r2SCAN+rVV10 predicts that the etch step (*Si)2CF2 + F2(g) → (*Si)CF3 + *SiF (F2 breaking the C-Si back bond; once the site has reacted with 1 F2; C in place of the reacting Si atom) on Si(100)(2×1) with two F atoms per dimer (one on each Si) (1.18 nm² slab model) has a newly formed C–F bond distance in the product state of 1.37 angstrom and a newly formed Si–F bond distance in the product state of 1.63 angstrom.